We ran HSE06 hybrid DFT on CdCr2SeS3 (Imm2) and found that its calculated least direct gap is 1.90 eV.

We ran HSE06 hybrid DFT on trigonal Gd<sub>2</sub>SiAt<sub>2</sub> (P-3m1) and found that its calculated least direct gap is 0.40 eV.

We ran HSE06 hybrid DFT on Cu2SnS3 (Imm2) and found that its calculated least direct gap is 0.48 eV, its calculated band gap with spin-orbit coupling is 0.48 eV and its calculated least direct gap with spin-orbit coupling is 0.48 eV.

When Ag4SiO4 (P42/n) is calculated with GW (G₀W₀@r2SCAN), the calculated least direct gap is 2.61 eV, the quasiparticle weight at valence top is 0.74, the quasiparticle weight at conduction bottom is 0.77, the calculated band gap with spin-orbit coupling is 2.00 eV and the calculated least direct gap with spin-orbit coupling is 2.56 eV.